ωB97X-D3(BJ) gives RuF5 + SiH2I2 → RuF4I + SiH2FI (gas-phase ligand exchange) a transition-state entropy at 298 K and 1 bar (relative to the separated reactants, quartet path, step 3 of 3) of -154.4 J/(mol K) and a zero-point contribution to the transition-state enthalpy (relative to the separated reactants, quartet path, step 3 of 3) of 1.4 kJ/mol.

ωB97X-D3(BJ) predicts that the gas-phase formation of WO(CH$_{3}$)$_{2}$Cl$_{2}$ and Al(CH$_{3}$)$_{2}$Cl from WO(CH$_{3}$)Cl$_{3}$ and Al(CH$_{3}$)$_{3}$ via ligand exchange has a singlet TS entropy with respect to the isolated reactants (step 2 of 2, 298 K, 1 bar) of -205.4 J/(mol K) and a change in zero-point energy from the free reactants to the transition state of step 2 of 2 on the singlet surface of 10.0 kJ mol⁻¹.

ωB97X-D3(BJ) predicts that the gas-phase formation of TiBr$_{3}$Cl and TiBrCl$_{3}$ from TiBr$_{4}$ and TiCl$_{4}$ via ligand exchange has a singlet TS entropy with respect to the isolated reactants (step 1 of 2, 298 K, 1 bar) of -159.9 J/(mol K) and a change in zero-point energy from the free reactants to the transition state of step 1 of 2 on the singlet surface of 1.4 kJ mol⁻¹.

ωB97X-D3(BJ) predicts that Pt(CH$_{3}$)$_{2}$(CO)$_{2}$ + Si$_{2}$H$_{6}$ → Pt(SiH$_{3}$)(CH$_{3}$)(CO)$_{2}$ + SiH$_{3}$CH$_{3}$ (silylation, gas phase) has a singlet TS entropy with respect to the isolated reactants (step 1 of 2, 298 K, 1 bar) of -180.4 J/(mol K) and a change in zero-point energy from the free reactants to the transition state of step 1 of 2 on the singlet surface of 8.7 kJ mol⁻¹.